{"compound": "polar Pca2₁ phase of ZrO₂ with 6.25 cat.% Al and 6.25 cat.% Ta", "system": "clamped to the polar phase's (001) plane at +2% biaxial strain, in its own lowest orientation, one quasi-random Zr28Al2Ta2O64 cell", "method": "DFT (LDA)", "remark": "not checked against measurements", "total energy minus that of the monoclinic film [meV per formula unit]": 57.3}
{"compound": "P42/nmc tetragonal ZrO₂, Sc on 12.5% of cation sites, compensating O vacancies on 3.12% of O sites", "system": "clamped to the polar phase's (111) plane at +2% biaxial strain, in its own lowest orientation, one quasi-random Zr28Sc4O62 cell", "method": "DFT-PBEsol", "remark": "the same calculation in r2SCAN+rVV10 missed its lab check; the tetragonal cell is distorted, and is tetragonal only on average", "total energy minus that of the monoclinic film [meV per formula unit]": -21.9}